First-principles data

Q: What does PET-OMAD-S (machine-learned potential) give for Ta₅WPt₂ [P4̄m2]?
A: The volume is 17 Å³/atom.

Q: What does DFT-PBEsol give for a Co₂PdNi₂(101) slab [I4/mmm] (10.0 Å thick)?
A: The surface energy is 2.5 J/m2.

Task: estimate the DFT-HSE06 result for a neutral Ir antisite on the Mg site in MgTiIrRh [F4̄3m] (32-atom cell, chemical potentials of the pure elements) (remark: doubtful: it includes the strain energy of another functional's geometry).
Answer: formation energy 3.0 eV

Task: estimate the SCAN result for KMgSbBr₄Cl₂ [C2].
Answer: formation energy -1.5 eV/atom

Task: estimate the DFT-PBEsol result for Ta2VFe [P4/mmm] (remark: without LO-TO splitting).
Answer: highest zone-center phonon 291 cm-1

Task: estimate the r2SCAN+rVV10 result for a sheet of CoS2O6F2 [P-3] (1 layer).
Answer: mean distance to the nearest neighbour 1.524 Å, height between the outermost atoms 6.204 Å and lattice constant a 4.925 Å

Task: estimate the BEEF-vdW result for a Ge dopant on a Pd site in L12 PdCu₃ (1 of 8 replaced).
Answer: substitution energy 0.4 eV

Task: estimate the DFT-PBEsol result for a MgLa₄Cu(110) slab [P4/mmm] (10.4 Å thick).
Answer: surface energy 0.9 J/m2

Task: estimate the HISS+SOC result for the (100) surface of Cs2TlSb [Imm2] (11.5 Å film).
Answer: calculated band gap 0.5 eV

Q: What does DFT-r2SCAN give for NpB₁₂ [Fm3̄m]?
A: The density of states within about 0.4 eV of the Fermi level is 0.327 states/eV per atom, the spin polarisation near the Fermi level is 66.77 % and the largest spin moment on one atom is 3.431 μB.

Q: What does DFT-r2SCAN give for the (010) surface of InAl4As3Sb2 [Imm2] (4.2 Å film)?
A: The ionization potential is 5.3 eV.

Q: What does r2SCAN+SOC give for a Zr dopant on a Hf site (4-fold site) in Hf₆PdAs₂ [P31m] (1 of 18 replaced) (remark: doubtful: it includes the strain energy of another functional's geometry)?
A: The substitution energy is 0.0 eV.

Q: What does DFT-r2SCAN give for Ti4NiGe3 [I4/mcm]?
A: The magnetic moment is 0.4 μB/atom.

Task: estimate the HSE06+BSE result for Sr₆TiO₈ [Fm3̄m].
Answer: binding energy of the lowest direct exciton 1.353 eV, energy of the lowest bright exciton 3.542 eV and refractive index at 589 nm with excitons 2.003

Task: estimate the r2SCAN+D3(BJ)-ATM result for Rh4CuZnGa2 [P4/mmm] (remark: doubtful: the average over energy may be far from the value at the Fermi level itself, and can even change the other way).
Answer: density of states within about 0.4 eV of the Fermi level 0.583 states/eV per atom

Task: estimate the DFT-PBEsol result for LiSrBi [P4/nmm].
Answer: elastic constant C13 21.39 GPa, elastic constant C33 42.68 GPa, elastic constant C44 23.16 GPa, Poisson's ratio (Hill average) 0.216, longitudinal speed of sound in a polycrystal 3.241 km/s and transverse speed of sound in a polycrystal 1.952 km/s

Q: What does DFT-PBEsol give for a neutral vacant Ca site in Ca₂MgPt₄Al₃ [P4̄m2] (40-atom cell, chemical potentials of the pure elements)?
A: The formation energy is 3.2 eV.

Q: What does r2SCAN+SOC give for MoIr3 [P63/mmc]?
A: The formation energy is -0.3 eV/atom.

Task: estimate the HISS+SOC result for a neutral vacant S site (next to 1 Sn and 2 Ta) in a sheet of TiSn₂TaS₈ (36-atom host supercell) (remark: doubtful).
Answer: work function 5.5 eV

Q: What does DFT-HSE06 give for Ag₄Al₂Ga [Pm]?
A: The formation energy is 0.0 eV/atom.

Task: estimate the DFT-PBEsol result for the (110) surface of Ti8C3N2 [C2/m] (5.1 Å film).
Answer: density of states within about 0.2 eV of the Fermi level 1.142 states/eV per atom

Task: estimate the DFT-PBEsol result for a Zn dopant on a Pd site (site 2 of 3) in Hf₃Pd₅ [P4/mmm] (1 of 20 replaced).
Answer: substitution energy 0.7 eV

Task: estimate the DFT-r2SCAN result for a neutral La antisite on the Ga site (4-fold site) in La₂Pt₄Ga₃Si [P4̄m2] (30-atom cell, chemical potentials of the pure elements).
Answer: formation energy 1.7 eV

Q: What does DFT-r2SCAN give for a Bi dopant on a Mn site in CsLaMnCl₆ [P312] (1 of 6 replaced)?
A: The calculated widest gap near the Fermi level is 2.225 eV.